Calculated properties

A substitutional Mo impurity at the Al site in alpha-alumina [No. 167] (charge +1, spin 1, about C1 symmetry, nucleus: Al with 6 O at 1.83 to 1.99 Å, 3.54 Å from the atom with the most spin, mean of 2 alike) was studied in r2SCAN on HSE06 geometries (remark: the isotropic part lacks core polarization), where its isotropic ²⁷Al hyperfine coupling a equals 6.75 MHz and its axial ²⁷Al hyperfine coupling b (A∥ = a + 2b) equals 0.84 MHz. Ga on Al's site next to interstitial N in wurtzite AlN [P63mc] (charge +1, spin 1, about Cs symmetry, nucleus: Al with 4 N at 1.85 to 1.90 Å, 1.9 Å from the atom with the most spin) was studied in PBEsol on HSE06 geometries (remark: the isotropic part lacks core polarization), where its isotropic ²⁷Al hyperfine coupling a equals 23.5 MHz and its axial ²⁷Al hyperfine coupling b (A∥ = a + 2b) equals 4.27 MHz.